Calculated properties

[r2SCAN+rVV10] HfSiO4 in non-crystalline form, one He atom, transition state at the bottleneck of one cell, in a ring of 3 Hf, 2 Si and 5 O atoms, centered 2.01 Å from the nearest atom of the unperturbed glass, shortest contact He–O 2.28 Å (remark: a learned potential made the glass): He Bader charge = -0.03 e, Δr_max of the host atoms = 0.28 Å, strain energy stored in the glass = 0.13 eV
[HSE06 on r2SCAN geometries] amorphous In-Zn-O with In:Zn = 1:1, O atom (bonded to 1 In and 3 Zn at 1.98 to 2.10 Å), undefected host, quenched structure no. 3 (remark: such values missed their lab check; a learned potential made the glass; the sign means little, as η is near 1): electric quadrupole coupling constant C_Q of the O-17 nucleus = 2.18 MHz